[HSE06] lead zinc oxide PbZn3O4 in P-4m2, No. 115: electron effective mass m* = 0.26 m0
[PBEsol+U] SrP2O6 in C2/m, No. 12: electron effective mass m* = 0.48 m0
[r2SCAN+SOC] CdHg3F8 in Pm: electron effective mass m* = 0.29 m0
[HSE06+D3(BJ)] yttrium scandium sulfide YSc3S6 in Cm, No. 8 (remark: doubtful): electron effective mass m* = 0.52 m0
[r2SCAN+D4] cesium rubidium lithium fluoride Cs2Rb3LiF6 in C2, No. 5: electron effective mass m* = 0.57 m0
[r2SCAN] In4AlGaN6 in Pm: electron effective mass m* = 0.08 m0
[vdW-DF2] lithium zinc indium selenide LiZn2InSe4 in I-42m, No. 121: electron effective mass m* = 0.12 m0
[HSE06] Cu2ZnSiS3Te in Cm, No. 8: electron effective mass m* = 0.23 m0
[HSE06] PbB2SnO6 in R-3, No. 148: electron effective mass m* = 0.51 m0
[BEEF-vdW] BiSbSTe2 in C2/m, No. 12 (remark: doubtful: the gap is so narrow that the bands may be inverted): electron effective mass m* = 0.17 m0
[PBEsol] cesium tungsten oxide Cs2WO4 in I-42m, No. 121: electron effective mass m* = 0.61 m0
[SCAN+rVV10] potassium sodium cadmium telluride KNaCdTe2 in I-4m2, No. 119: electron effective mass m* = 0.17 m0
[r2SCAN] GeHfO4 in C2221, No. 20: electron effective mass m* = 0.69 m0
[r2SCAN] MgSn2S2Se in Immm, No. 71 (remark: doubtful: the gap is so narrow that the bands may be inverted): electron effective mass m* = 0.25 m0
[r2SCAN+D3(BJ)] Bi2In2S3O3 in P1, No. 1: electron effective mass m* = 0.47 m0
[r2SCAN] Pb3S2Se in Immm, No. 71 (remark: doubtful): electron effective mass m* = 0.17 m0